crystal  symmetry  case  theory  result
TaS₂  R-3m, No. 166  -  DFT-LDA  density of states N(E) averaged over approximately E_F ± 0.2 eV 0.484 states/eV per atom; average v_F 5.352 10⁵ m/s
hcp Pb (10-10)  P6₃/mmc, No. 194  17.9 Å film  rev-vdW-DF2  density of states N(E) averaged over approximately E_F ± 0.2 eV 0.607 states/eV per atom